Calculated properties

Formula; Symmetry; Case; Theory; Remark; E_f [eV atom⁻¹]
SrBiVO₅ (strontium bismuth vanadium oxide); P1̄, no. 2; -; HSE06; -; -2.42
BaCaZn₂Ge₂ (barium calcium zinc germanide); P3̄m1, no. 164; -; PBEsol; -; -0.52
Ti₄C₃O; R3̄m, no. 166; -; r2SCAN+rVV10; doubtful: it includes the strain energy of another functional's geometry; -1.54
SrZn₂InGa intermetallic; I4mm, no. 107; -; LDA; doubtful: it includes the strain energy of another functional's geometry; -0.31
Al₃InGa₆P₁₀ (aluminum indium gallium phosphide); P1, no. 1; -; r2SCAN+D3(BJ); doubtful: it includes the strain energy of another functional's geometry; -0.55
HfZrAl intermetallic; P6₃/mmc, no. 194; -; PET-OMAD-S (machine-learned potential); -; -0.32
Nb₈Sn₃AuC₄ (niobium tin gold carbide); Imm2, no. 44; -; r2SCAN; -; -0.52
IrCo₃Te₈ (iridium cobalt telluride); C2/m, no. 12; 2D slab, thickness 1 layer; rVV10; -; 0.04
Hf₂PSe₂; R3̄m, no. 166; -; MACE-MPA-0 (machine-learned potential); doubtful: it includes the strain energy of another functional's geometry; -1.34
Hf₆AlAs₂ (hafnium aluminum arsenide); P6̄2m, no. 189; -; PET-OMat-S (machine-learned potential); -; -0.58
cobalt(II) hexafluoroantimonate (CoSb₂F₁₂); P1̄, no. 2; -; r2SCAN; doubtful: it includes the strain energy of another functional's geometry; -2.42
BaZnO2; P3121; -; r2SCAN+rVV10; -; -2.31
Hf₂CuGa intermetallic; Fm3̄m, no. 225; -; r2SCAN; -; -0.30
Au3Ag2In3; P63/mcm; -; PET-MAD-S 1.6 (machine-learned potential); -; -0.17
SrCaBi₂O₆ (strontium calcium bismuth oxide); R3, no. 146; -; MACE-MPA-0 (machine-learned potential); doubtful: this method may have relaxed the cell to another structure than the given one; -1.99
HfZrAl₃ intermetallic; C2, no. 5; -; vdW-DF3-opt2; doubtful: it includes the strain energy of another functional's geometry; -0.46